First-principles data

Task: estimate the r2SCAN result for GaBNP (#156).
Answer: formation energy -0.13 eV per atom

Q: What does PBEsol give for NaRhTe2 (#166)?
A: The formation energy is -0.54 eV per atom.